{"compound": "Tl2H2I3Br", "space_group": "Fmm2, no. 42", "system": "biaxially strained by +0.5% in the (001) plane", "method": "hybrid DFT (HSE06)", "calculated smallest valence-to-conduction band gap at the same k-point [eV]": 2.955}
{"compound": "Zr3AgZn2", "space_group": "P4/mmm, no. 123", "system": "biaxially strained by +1.6% in the (001) plane", "method": "PET-MAD-S 1.6 (machine-learned potential)", "volume [Å3/atom]": 18.9}
{"compound": "LiGaSeS", "space_group": "I2_12_12_1, no. 24", "method": "hybrid DFT (HSE06)", "effective mass of electrons [m_0]": 0.30}
{"compound": "NbTiAl", "space_group": "Imma", "method": "hybrid DFT (HSE06)", "remark": "doubtful: it includes the strain energy of another functional's geometry", "ΔHf [eV/atom]": -0.18}
{"compound": "ordered In0.5Al0.25Ga0.25P0.5Sb0.5", "space_group": "Cm, no. 8", "system": "biaxially strained by -2.4% in the (010) plane", "method": "DFT (r2SCAN)", "calculated energy band gap [eV]": 0.96}
{"compound": "IrNi5", "space_group": "Cmmm, no. 65", "method": "DFT (r2SCAN)", "density of states within about 0.2 eV of the Fermi energy [states/eV per atom]": 1.146, "spin polarization near EF [%]": -67.87, "max. atomic spin moment ms [μ_B]": 0.853}
{"compound": "SrCuIn2Ge", "space_group": "I4mm, no. 107", "method": "DFT (r2SCAN)", "ΔHf [eV/atom]": -0.42}
{"compound": "LaCl2I", "space_group": "R-3m", "method": "rVV10", "bulk modulus B [GPa]": 30}